- a-InGaZnO4 obtained at a quenching rate of 3 K ps⁻¹, O atom (bonded to 1 In, 1 Ga and 1 Zn; 2.75 Å from the defect) at an O vacancy holding two H (charge 0; as two H on metals; the missing O was bonded to 2 In, 1 Ga and 1 Zn; nearest metals Ga at 1.7 Å, Zn at 2.0 Å, In at 2.2 Å, In at 2.6 Å and Zn at 3.3 Å): HSE06 on r2SCAN geometries (remark: such values missed their lab check; a learned potential made the glass) electric quadrupole coupling constant C_Q of the O-17 nucleus 5.75 MHz